Calculated properties

Within DFT (PBEsol), MnCo$_5$Al$_6$ (Cmmm, orthorhombic) is found to have a net spin moment of 0.09 Bohr magnetons per atom.